{"formula": "stibiocolumbite (NbSbO4)", "case": "Sb on the Nb site (Sb_Nb), in the growth environment that most promotes this defect", "xc": "r2SCAN with HSE06 band edges", "remark": "further charges may be stable", "defect formation energy E^f for a mid-gap Fermi level [eV]": 0.10}
{"formula": "Sr3Ga3SbSi2O14", "sg": "P321", "case": "substitutional W on the Sb site (W_Sb), in the growth environment that most promotes this defect", "xc": "r2SCAN with HSE06 band edges", "defect formation energy E^f for a mid-gap Fermi level [eV]": -0.61}
{"formula": "CaAlO(BO3)", "sg": "Ccc2", "case": "Al on the Ca site (Al_Ca), in the growth environment that most promotes this defect", "xc": "r2SCAN with HSE06 band edges", "defect formation energy E^f for a mid-gap Fermi level [eV]": 1.09}
{"formula": "LiBa2ReN4", "sg": "P21/m", "case": "Re vacancy (V_Re), in the growth environment that most promotes this defect", "xc": "r2SCAN with HSE06 band edges", "defect formation energy E^f for a mid-gap Fermi level [eV]": 2.37}
{"formula": "Ba3Ti2O7", "sg": "Fmm2", "case": "substitutional Cl on the O site (Cl_O), Wyckoff position 8c at (0, 0.19, 0.51), growth conditions giving the defect its lowest formation energy", "xc": "r2SCAN with HSE06 band edges", "remark": "further charges may be stable", "defect formation energy E^f for a mid-gap Fermi level [eV]": -0.42}
{"formula": "Ba3Hf2O7", "sg": "I4/mmm", "case": "K on Ba's site, site 4e at 0 0 0.19, in the growth that favours it most", "xc": "r2SCAN with HSE06 band edges", "defect formation energy E^f for a mid-gap Fermi level [eV]": -0.63}
{"formula": "SrBe3O4", "sg": "P-62c", "case": "substitutional Ga on the Be site (Ga_Be), Wyckoff 4f, x = 1/3, y = 2/3, z = 0.57, chemical potentials most favourable to this defect", "xc": "r2SCAN with HSE06 band edges", "defect formation energy E^f for a mid-gap Fermi level [eV]": 0.80}
{"formula": "anti-CdCl2-type Cs2O", "case": "substitutional Ba on the Cs site (Ba_Cs), in the growth environment that most promotes this defect", "xc": "r2SCAN+rVV10 with HSE06 band edges", "remark": "further charges may be stable", "defect formation energy E^f for a mid-gap Fermi level [eV]": -0.28}
{"formula": "Y2OS2", "sg": "P21/c", "case": "substitutional N on the S site (N_S), 4e position (0.42, 0.22, 0.47), grown under conditions most conducive to this defect", "xc": "r2SCAN with HSE06 band edges", "defect formation energy E^f for a mid-gap Fermi level [eV]": 2.09}
{"formula": "Mg2SiO4", "sg": "Cmc21", "case": "substitutional Cl on the O site (Cl_O), Wyckoff position 4a at (0, 0.45, 0.98), chemical potentials most favourable to the defect", "xc": "r2SCAN with HSE06 band edges", "remark": "further charges may be stable", "defect formation energy E^f for a mid-gap Fermi level [eV]": 2.78}
{"formula": "double perovskite Ba2TmNbO6", "case": "H interstitial defect (H_i), in the growth environment that most promotes this defect", "xc": "r2SCAN with HSE06 band edges", "defect formation energy E^f for a mid-gap Fermi level [eV]": 0.66}
{"formula": "CsSbF4", "sg": "Pbam", "case": "substitutional Te on the Sb site (Te_Sb), 4g (0.03, 0.37, 0), in the defect's most favourable growth limit", "xc": "r2SCAN with HSE06 band edges", "remark": "further charges may be stable", "defect formation energy E^f for a mid-gap Fermi level [eV]": 0.92}
{"formula": "CaMg3GeN4", "sg": "Cm", "case": "Al on Ge's site, in equilibrium with the phases into which the crystal would decompose", "xc": "r2SCAN with HSE06 band edges", "defect formation energy E^f for a mid-gap Fermi level [eV]": 0.32}
{"formula": "Bi12TiO20", "sg": "I23", "case": "Sn on Bi's site, in the growth that favours it most", "xc": "r2SCAN with HSE06 band edges", "defect formation energy E^f for a mid-gap Fermi level [eV]": 1.11}
{"formula": "MgO", "sg": "Fm-3m", "case": "substitutional Cu on the Mg site (Cu_Mg), in the growth environment that most promotes this defect", "xc": "r2SCAN with HSE06 band edges", "defect formation energy E^f for a mid-gap Fermi level [eV]": 0.59}
{"formula": "ZnSeO3", "sg": "Pnma", "case": "substitutional Co on the Zn site (Co_Zn), in the growth environment that most promotes this defect", "xc": "r2SCAN with HSE06 band edges", "defect formation energy E^f for a mid-gap Fermi level [eV]": 0.53}